DFT results

compound & space group & system & method & remark & distance from the Rh atom to its nearest neighbour, F (charge +2) [Å] & displacement of the Rh atom from the lattice site (charge +2) [Å] & distance from the Rh atom to its nearest neighbour, F (charge +1) [Å] & displacement of the Rh atom from the lattice site (charge +1) [Å] & distance from the Rh atom to its nearest neighbour, F (charge 0) [Å] & displacement of the Rh atom from the lattice site (charge 0) [Å] \\
\hline
alpha-AlF3 & R-3c & Rh on Al's site & HSE & this charge state isn't settled & 1.82 & 0.00 & 1.89 & 0.01 & 1.94 & 0.00 \\